Computed values

## GaMe3-adsorbed clean Pt(111) slab, coverage 0.94 per nm², reacted: split into GaCH3 (on Pt) and 2 × CH3 (on Pt), 2 Ga-C bonds opened
rev-vdW-DF2 results
closest bonding distance of adsorbate Ga to surface Pt: 2.47 Å